{"formula": "hafnium(III) nitride", "sg": "Fm-3m, No. 225", "case": "free-standing (110) slab, 1.12 nm thick,, 7-layer slab", "xc": "RPBE on rescaled r²SCAN geometries", "DOS at E_F [states/(eV atom)]": 0.357}
{"formula": "copper dialuminide", "sg": "I4/mcm, No. 140", "case": "Zn randomly substituted for Al, defect-to-lattice-site ratio 11.9:100, corresponding to 18% of the aluminum positions", "xc": "r²SCAN on PBEsol geometries", "DOS at E_F [states/(eV atom)]": 0.35}